First-principles data

r2SCAN+rVV10 predicts that potassium lanthanum double tungstate (C2/m) has a mean electron effective mass of 6.48 electron masses.
r2SCAN, without spin-orbit coupling, over all directions gives strontium zincate (Pnma) a mean electron effective mass of 0.35 electron masses.
r2SCAN, over all directions gives chalcopyrite BeSnAs₂ a mean electron effective mass of 0.32 electron masses.
HSE06 with spin-orbit coupling where it matters, over all directions predicts that La₄Ga₆O₁₅ (Ima2) has a mean electron effective mass of 0.39 electron masses.